| Crystal | Symmetry | Functional | Mean bond length between the Se site and its 8 nearest neighbours [angstrom] |
|---|---|---|---|
| Ag₂Se | No. 14 | DFT-r2SCAN | 2.920 |